Calculated properties

DFT (r2SCAN) gives Y4Ge3 in #220 an electronic DOS at the Fermi energy of 0.055 per eV per atom.
DFT (r2SCAN) gives Nb4TaBa2O9 in #123 an electronic DOS at the Fermi energy of 0.14 per eV per atom.
r2SCAN+rVV10 predicts that La5Te5S in #12 has an electronic DOS at the Fermi energy of 0.46 per eV per atom.
DFT (r2SCAN) predicts that ordered Cu2Sn0.5Ge0.5 in #63 has an electronic DOS at the Fermi energy of 0.33 per eV per atom.
DFT (r2SCAN) predicts that BiAu5Ag6 in #65 has an electronic DOS at the Fermi energy of 0.28 per eV per atom.
DFT (r2SCAN) gives Fe2La3Ge7 in #65 an electronic DOS at the Fermi energy of 0.50 per eV per atom.
DFT (r2SCAN) predicts that In3Au2AgY3 in #189 has an electronic DOS at the Fermi energy of 0.33 per eV per atom.
DFT (r2SCAN) predicts that Ag3Ni2La2 in #12 has an electronic DOS at the Fermi energy of 0.46 per eV per atom.